| compound | method | result |
|---|---|---|
| orthorhombic scandium monosilicide (010) grown on orthorhombic indium monosulfide (100) | r2SCAN+rVV10 | shortest distance across 2.52 Å; interface dipole -3.44 eV |
| titanium nitride (001)/Hf-ended strontium hafnate (010) | r2SCAN+rVV10 with HSE06 band edges | electron barrier 1.56 eV |